Crystal; Space group; Case; Theory; Remark; Result; expt.
bismuthinite (bismuth(III) sulfide); Pnma, #62; -0.8% [001] uniaxial strain; HSE06+D3(BJ); -; "calculated direct band gap 1.884 eV; energy relative to the unstrained structure 0.310 meV per atom; uniaxial tensile stress (negative in compression) -0.551 GPa"; Bi2S3 (Pnma): smallest direct gap = 1.7 eV (electrodeposited film)
Th₂NBiO; P3m1, #156; -; HSE06 hybrid DFT; -; density of states within about 0.2 eV of the Fermi energy 0.080 states/eV per atom; -
RbKZnSn; P2₁/m, #11; -; GGA-PBEsol; -; V/N 36 Å³/atom; -
TaNbC; P1̄, #2; -; DFT-LDA; -; density of states within about 0.4 eV of the Fermi energy 0.412 states/eV per atom; -
Ac₂NTeI; C2/m, #12; -; GGA-PBEsol; -; calculated electronic band gap 0.7 eV; -
CaRhAg; Imma; -; GGA-PBEsol; -; electron-phonon resistivity at 300 K 36 μΩ cm; -
Ti₄AgC₂Sb; P6̄m2, #187; -; r2SCAN meta-GGA; -; V/N 15 Å³/atom; -
Cu2CoSiS4; Pc; -; HSE06 hybrid DFT; "not the ground state; without LO-TO splitting"; ω_max(Γ) 523 1/cm; -